Q: What does r2SCAN+rVV10 shifted to the HSE06 gap give for C3S8 in P-1, no. 2?
A: The n (λ = 589 nm, E at 16° to a) is 2.11, the index of refraction at 589 nm almost perpendicular to the ab-plane is 2.53 and the refractive index at 589 nm for light polarized at 15° to b is 2.92.

Q: What does DFT-r2SCAN give for HfNiP in Pnma, no. 62?
A: The colour parameter L* is 75, the a* is 2, the b* is 5 and the CIE 1976 a,b chroma is 5.

Task: estimate the DFT-r2SCAN result for GeInLa in Cmcm, no. 63.
Answer: In–Ge nearest-neighbor distance 2.71 Å and La–Ge nearest-neighbor distance 3.05 Å

Q: What does r2SCAN+rVV10 give for C26H36CoN2O14 in P-1, no. 2?
A: The magnetization is 0.052 T.

Task: estimate the DFT-r2SCAN result for As2LaNi in Cmcm, no. 63.
Answer: shear modulus μ 39.3 GPa, elastic modulus 104 GPa, ν 0.32, mass density 7.31 g/cc, modulus of hydrostatic compression 97.5 GPa and elastic anisotropy index Aᵁ 0.66

Q: What does r2SCAN+rVV10 give for C12H12N2O4 in P-1, no. 2?
A: The conduction-band effective mass is 6.00 mₑ.

Task: estimate the DFT-r2SCAN result for Ca2InRhSr in P4/mmm, no. 123.
Answer: number of interstitial electrons per formula unit 0.27

Q: What does DFT-r2SCAN give for GaSc3 in Immm, no. 71?
A: The bare Drude plasma energy is 3.26 eV, the minimum principal-axis bare plasma energy ħω_p,min is 2.87 eV, the position of the lowest plasmon resonance is 13.68 eV, the solar absorptance at zero transmittance is 45 %, the VLT (10 nm film) is 25 % and the hyperbolic window width is 0.00 eV.

Q: What does DFT-r2SCAN give for spinel Co2CuSe4?
A: The bare Drude plasma energy is 2.69 eV, the position of the lowest plasmon resonance is 4.59 eV, the width Δ(ħω) of the transparency band above the plasmon is 0.00 eV, the solar absorptance at zero transmittance is 54 %, the VLT (10 nm film) is 28 % and the ⟨ε_2^inter⟩ (800–2500 nm) is 18.

Q: What does r2SCAN+rVV10 give for Cl10PbSr4 in I4/m, no. 87?
A: The energy offset between the first and second valence bands is 0.07 eV.

Q: What does DFT-r2SCAN give for Ti4AuZnC2 in P-6m2?
A: The C11 is 287 GPa, the C12 is 99.7 GPa, the C13 is 75.7 GPa, the C33 is 269 GPa and the C44 is 60.2 GPa.

Task: estimate the r2SCAN+rVV10 result for C22H28CuN2O10 in P-1, no. 2.
Answer: conduction-band effective mass 29.00 mₑ

Q: What does r2SCAN+rVV10 give for AlNb4Se4Te4 in F-43m, no. 216?
A: The electron occupation of the 3p subshell per aluminum atom is 1.9, the electron occupation of the 4d subshell per niobium atom is 4.1, the occupied Nb 4d band centre relative to the VBM is -2.36 eV, the electron occupation of the 5s subshell per tellurium atom is 1.7, the occupied Te 5s band centre relative to the VBM is -11.21 eV and the electron occupation of the 5p subshell per tellurium atom is 4.4.

Task: estimate the DFT-r2SCAN result for As3Zr4 in I-43d, no. 220.
Answer: C11 276 GPa, C12 65.1 GPa and C44 46.5 GPa

Task: estimate the r2SCAN shifted to the HSE06 gap result for AsB2P in I-42d, no. 122.
Answer: n_∞ 2.93, optical dielectric constant 8.56, refractive index at 589 nm 3.08, Δn (long-wavelength limit) 0.009, 589 nm birefringence 0.009 and photon energy hν at the 1 per micron onset of direct absorption 3.85 eV

Task: estimate the r2SCAN shifted to the HSE06 gap result for BaF3 in P21/m, no. 11.
Answer: n_∞ 1.72, optical dielectric constant 2.95, refractive index at 589 nm 1.80, Δn (long-wavelength limit) 0.535, 589 nm birefringence 0.690 and photon energy hν at the 1 per micron onset of direct absorption 3.44 eV

Q: What does DFT-HSE06 give for MgAl(HPO4)(PO4)·2H2O in P21?
A: The calculated smallest direct gap is 7.28 eV and the calculated E_g^SOC is 7.20 eV.

Q: What does r2SCAN+rVV10 give for Ag4Mn3Te8 in R-3m, no. 166?
A: The magnetization is 0.31 T and the spin polarization at the Fermi level is 36 %.

Q: What does DFT-HSE06 give for AsClCs2F6 in R-3m, no. 166?
A: The calculated electronic band gap is 4.97 eV.

Q: What does r2SCAN+rVV10 give for ILaTe in Pmmn, no. 59?
A: The electron occupation of the 5d subshell per lanthanum atom is 1.8, the electron occupation of the 4f subshell per lanthanum atom is 0.2, the occupied La 4f band centre relative to the VBM is -0.79 eV, the electron occupation of the 5s subshell per tellurium atom is 1.7, the occupied Te 5s band centre relative to the VBM is -9.55 eV and the electron occupation of the 5p subshell per tellurium atom is 4.6.

Task: estimate the r2SCAN+rVV10 result for Ba5SnTe6 in C2/m, no. 12.
Answer: energy offset between the first and second valence bands 0.05 eV

Task: estimate the r2SCAN shifted to the HSE06 gap result for Sr2OsO6 in P21/c.
Answer: n (λ = 589 nm, E at 15° to a) 2.54, n (λ = 589 nm, E at 47° to c) 2.57 and index of refraction along b at a wavelength of 589 nm 2.59

Q: What does r2SCAN + spin-orbit coupling give for K2NbO4Tl in Fmm2, no. 42?
A: The magnitude of the valence-band spin splitting is 0.00 meV and the conduction-band spin splitting is 270 meV.

Task: estimate the DFT-r2SCAN result for O4PtSn in P2/m, no. 10.
Answer: heat of formation -1.22 eV per atom

Q: What does r2SCAN shifted to the HSE06 gap give for B3Ba5HO9 in C2221, no. 20?
A: The n_∞ is 1.75, the optical dielectric constant is 3.07, the refractive index at 589 nm is 1.78, the Δn (long-wavelength limit) is 0.013, the 589 nm birefringence is 0.013 and the reciprocal dispersive power is 44.

Task: estimate the r2SCAN+U result for C2Cs2FeO6 in C2/m, no. 12.
Answer: electron DOS effective mass 11 mₑ, effective conduction band density of states (300 K) 8.9e+20 cm⁻³, gap to the next-higher conduction band in the same spin channel 0.04 eV, effective mass of holes 7.7 mₑ, density-of-states mass m_d* for holes 11 mₑ and effective density of states in the valence band at 300 K 9.6e+20 cm⁻³

Q: What does DFT-r2SCAN give for CuNi2Sc2 in Immm, no. 71?
A: The shear modulus μ is 34.2 GPa, the elastic modulus is 93.8 GPa, the ν is 0.37, the mass density is 5.91 g/cc, the modulus of hydrostatic compression is 121 GPa and the elastic anisotropy index Aᵁ is 1.0.

Task: estimate the r2SCAN+rVV10 result for As2CsCu3Rb2 in R-3m, no. 166.
Answer: ΔE_hull 0.0 meV per atom, cohesive energy 2.99 eV per atom and mass density 4.94 g/cc

Q: What does r2SCAN + spin-orbit coupling give for O5PaSiTl in C2/c, no. 15?
A: The magnitude of the valence-band spin splitting is 0.00 meV, the valence-band spin-splitting coefficient α is 0.00 eV Å, the conduction-band spin splitting is 0.00 meV and the conduction band spin splitting parameter α_c is 0.00 eV Å.

Task: estimate the r2SCAN+rVV10 result for As2CO5 in P1, no. 1.
Answer: shear modulus μ 18.6 GPa, elastic modulus 46.3 GPa, ν 0.24, mass density 3.60 g/cc, modulus of hydrostatic compression 22.2 GPa and elastic anisotropy index Aᵁ 4.2

Q: What does DFT-r2SCAN give for Sc2MnCo2 in Immm?
A: The V/N is 15.9 Å^3/atom.

Q: What does DFT-r2SCAN give for Al2W in Cmcm, no. 63?
A: The DOS at the Fermi level is 0.25 per eV per atom.